* C$_2$H$_4$/Ir(211): rev-vdW-DF2 d$_{min}$(C–Ir), adsorbate C to surface Ir 2.12 Å, C–H bond length in the adsorbate 1.10 Å, d_C–C of the adsorbed species 1.49 Å